With PBEsol, we obtain for BaW6O18 (space group P6mm) (-1.5% biaxial strain in the (0001) plane) (remark: doubtful) an energy relative to the unstrained cell of 9.925 meV/atom.
With SevenNet-0 (machine-learned potential), we obtain for tantalum niobium vanadium nitride (TaNbVN₃) (space group P3m1) (+1.2% biaxial strain in the (0001) plane) an energy relative to the unstrained cell of 6.461 meV/atom and a mean in-plane stress, positive in tension of 7.974 GPa.
Calculations on wurtzite AlSb (space group P6₃mc) (-2.25% uniaxial strain along [0001], other dimensions held) with revPBE+D3(BJ) yield an energy relative to the unstrained cell of 5.607 meV/atom and a uniaxial stress, positive in tension of -2.855 GPa.
With GFN1-xTB (tight binding), we obtain for SiGe9 (space group Imm2) (-1.5% biaxial strain in the (100) plane, other dimensions held) an energy relative to the unstrained cell of 5.779 meV/atom and a mean in-plane stress, positive in tension of -2.633 GPa.
With PBEsol, we obtain for indium aluminum nitride (In₃AlN₄) (space group R3m) (-3% biaxial strain in the (10-10) plane, other dimensions held) (remark: doubtful) an energy relative to the unstrained cell of 30.75 meV/atom.
With MACE-MPA-0 (machine-learned potential), we obtain for yttrium telluride (YTe) (space group P6̄m2) (+2.25% biaxial strain in the (0001) plane) an energy relative to the unstrained cell of 10.09 meV/atom and a mean in-plane stress, positive in tension of 2.353 GPa.
Calculations on hafnium molybdenum sulfide (HfMoS₄) (space group P6̄m2) (-1% biaxial strain in the (0001) plane) with PBE+D3(BJ) yield an energy relative to the unstrained cell of 3.086 meV/atom and a mean in-plane stress, positive in tension of -2.455 GPa.
With PET-OMat-S (machine-learned potential), we obtain for Al6PAs5 (space group Pm) (-4.5% biaxial strain in the (001) plane, other dimensions held) an energy relative to the unstrained cell of 55.39 meV/atom and a mean in-plane stress, positive in tension of -9.408 GPa.
Calculations on tantalum niobium arsenide (TaNbAs₂) (space group Imm2) (+2.4% biaxial strain in the (100) plane) with LAK yield an energy relative to the unstrained cell of 16.03 meV/atom and a mean in-plane stress, positive in tension of 5.830 GPa.
With PBEsol, we obtain for Pb8 S7 Se1 (space group P2/m) (-1.5% biaxial strain in the (001) plane) an energy relative to the unstrained cell of 2.953 meV/atom and a mean in-plane stress, positive in tension of -1.123 GPa.
With PET-OMAD-S (machine-learned potential), we obtain for hafnium tungsten carbide (HfW₃C₂) (space group P6₃/mmc) (-1% biaxial strain in the (0001) plane) an energy relative to the unstrained cell of 2.579 meV/atom and a mean in-plane stress, positive in tension of -3.132 GPa.
Calculations on titanium tin sulfide (TiSnS₄) (space group P3̄m1) (+0.8% biaxial strain in the (0001) plane) with PET-MAD-S 1.6+D3(BJ) (machine-learned potential) yield an energy relative to the unstrained cell of 1.469 meV/atom and a mean in-plane stress, positive in tension of 1.352 GPa.
Calculations on bismuth ruthenium oxide (Bi₂Ru₂O₇) (space group Fd3̄m) (+1% biaxial strain in the (001) plane) with PET-OMat-S+D3(BJ) (machine-learned potential) yield an energy relative to the unstrained cell of 2.246 meV/atom and a mean in-plane stress, positive in tension of 2.843 GPa.
With PBE, we obtain for ilmenite NaSbO3 (space group R-3) (+2.4% biaxial strain in the (0001) plane) an energy relative to the unstrained cell of 12.29 meV/atom and a mean in-plane stress, positive in tension of 6.082 GPa.
With LDA, we obtain for Br8 Sb1 V1 (space group P2) (-3% biaxial strain in the (010) plane) an energy relative to the unstrained cell of 5.336 meV/atom and a mean in-plane stress, positive in tension of -1.076 GPa.
Calculations on γ-TeO₂ (+1% biaxial strain in the (100) plane) with SevenNet-l3i5 (machine-learned potential) yield an energy relative to the unstrained cell of 0.481 meV/atom and a mean in-plane stress, positive in tension of 0.443 GPa.
Calculations on sodium beryllium antimonide (NaBeSb) (space group P6₃/mmc) (-0.8% biaxial strain in the (0001) plane) with PBEsol yield an energy relative to the unstrained cell of 1.648 meV/atom and a mean in-plane stress, positive in tension of -1.290 GPa.
With EAM (force field), we obtain for Ni3Fe (space group I4/mmm) (-1.2% biaxial strain in the (001) plane) an energy relative to the unstrained cell of 4.297 meV/atom and a mean in-plane stress, positive in tension of -5.754 GPa.
Calculations on α2-Ti₃Ga (+1.5% uniaxial strain along [11-20]) with rev-vdW-DF2 yield an energy relative to the unstrained cell of 1.011 meV/atom and a uniaxial stress, positive in tension of 1.647 GPa.
Calculations on magnesium cadmium zinc oxide (MgCd₂ZnO₄) (space group Pm) (+3% uniaxial strain along [001]) with PBEsol yield an energy relative to the unstrained cell of 2.927 meV/atom and a uniaxial stress, positive in tension of 2.059 GPa.
Calculations on Pb1 S1 Se1 Zn1 (space group P3m1) (+3% uniaxial strain along [0001], other dimensions held) with LDA yield an energy relative to the unstrained cell of 1.066 meV/atom and a uniaxial stress, positive in tension of 0.453 GPa.
With PET-MAD-S 1.6 (machine-learned potential), we obtain for As2 B3 P1 (space group Imm2) (+2.4% biaxial strain in the (100) plane, other dimensions held) an energy relative to the unstrained cell of 16.59 meV/atom and a mean in-plane stress, positive in tension of 8.096 GPa.
Calculations on Ga3AlO6 (space group R3) (+1.2% uniaxial strain along [1-100]) with PBEsol yield an energy relative to the unstrained cell of 1.180 meV/atom and a uniaxial stress, positive in tension of 3.534 GPa.
With GFN1-xTB (tight binding), we obtain for Pb5STe4 (space group I4/mmm) (-1.5% uniaxial strain along [100]) an energy relative to the unstrained cell of 0.479 meV/atom and a uniaxial stress, positive in tension of -0.439 GPa.
With PBEsol, we obtain for lithium cadmium zinc fluoride (Li₂CdZnF₆) (space group R3) (-0.5% biaxial strain in the (11-20) plane) an energy relative to the unstrained cell of 0.203 meV/atom and a mean in-plane stress, positive in tension of -0.457 GPa.
Calculations on Ge1 Si1 Sn2 (space group R3m) (+3.6% biaxial strain in the (0001) plane, other dimensions held) with PBE yield an energy relative to the unstrained cell of 26.00 meV/atom and a mean in-plane stress, positive in tension of 3.656 GPa.
With SevenNet-0 (machine-learned potential), we obtain for lithium iridium rhenium oxide (Li₂IrReO₆) (space group R3) (+1% biaxial strain in the (0001) plane) an energy relative to the unstrained cell of 1.100 meV/atom and a mean in-plane stress, positive in tension of 1.705 GPa.
With PBEsol, we obtain for α-cristobalite SiO₂ (space group P4₁2₁2) (+1.5% shear strain between [110] and [001]) an energy relative to the unstrained cell of 0.733 meV/atom and a shear stress of 1.058 GPa.
With rigid-ion Morse (force field), we obtain for cubic SrTiO₃ (+1.6% uniaxial strain along [111]) an energy relative to the unstrained cell of 2.860 meV/atom and a uniaxial stress, positive in tension of 4.729 GPa.
Calculations on Be₅Hf intermetallic (space group P6/mmm) (+1.5% shear strain between [1-100] and [0001]) with MACE-MPA-0 (machine-learned potential) yield an energy relative to the unstrained cell of 0.984 meV/atom and a shear stress of 2.063 GPa.
Calculations on Cl6 Cs1 Ge2 Rb1 (space group Pm) (+1.6% uniaxial strain along [100], other dimensions held) with PBEsol yield an energy relative to the unstrained cell of -0.142 meV/atom and a uniaxial stress, positive in tension of 0.306 GPa.
Calculations on rock-salt NaBr (+1.5% biaxial strain in the (111) plane, other dimensions held) with PBE yield an energy relative to the unstrained cell of 1.031 meV/atom and a mean in-plane stress, positive in tension of 0.651 GPa.